First-principles data

Calculations on an O atom (bonded to 2 Si at 1.63 to 1.64 Å with an angle of 129°; 2.7 Å from the defect's centre; 0.5 Å into the amorphous SiO2 from the interface) at N on C's site with added H (charge 0; 2.1 Å into the 4H-SiC from the interface) in a stack of SiO2/4H-SiC(11-20) with r2SCAN ΔSCF on HSE06 geometries (remark: atoms' shifts narrowly missed their lab check; one small model of the interface) yield a core-level O 1s binding-energy shift (relative to the mean line inside the amorphous SiO2 without the defect) of -0.55 eV.
With LAK on r2SCAN geometries, we obtain for a Zn atom (bonded to 4 O; 3.17 Å from the defect) at an O vacancy holding one H (charge -1; as H on metal; the missing O was bonded to 1 In and 3 Zn; nearest metals Zn at 2.0 Å, Zn at 2.2 Å, In at 2.2 Å, Zn at 2.4 Å and Zn at 3.2 Å) in amorphous mixed oxide of indium, gallium and zinc in the atomic proportions 2:1:3 (remark: such values missed their lab check; a learned potential made the glass; it may ionize in a larger cell; metals trap two of the electrons, and in HSE06 such forms are almost never as stable as charge +1) a quadrupole coupling C_Q of ⁶⁷Zn of 17.0 MHz.
With HSE06 on r2SCAN geometries, we obtain for an O atom (bonded to 1 Ga and 2 Zn; 3.85 Å from the defect) at an O vacancy (charge +2; the missing O was bonded to 3 Zn; nearest metals Zn at 2.1 Å, Zn at 2.7 Å, Zn at 2.7 Å, Ga at 3.2 Å and Zn at 3.3 Å) in amorphous Ga-Zn-O with Ga:Zn = 1:2 (remark: such values missed their lab check; a learned potential made the glass; includes a lasting rearrangement of the glass) a quadrupole coupling C_Q of ¹⁷O of 3.61 MHz.
Calculations on the band of the antisymmetric N-C stretch of CH3 bonded to N (the highest in wavenumber of 3 such; one mode per cell) at the reacting site after the step Hf-O-H* + SiH(NMe2)3 → Hf-O-SiH(NMe2)2* + HNMe2 (earlier: HfCl4 binds at O-H and loses Cl as HCl, then H2O replaces the grafted group's Cl with OH, releasing HCl (three times)) on OH-terminated α-cristobalite SiO2(101) with 4.9 single Si-OH groups per nm² (1.6 nm² surface cell) with rev-vdW-DF2 (remark: such values missed their lab check in r2SCAN+rVV10; the product may have lower forms) yield a harmonic wavenumber of 1179 cm-1.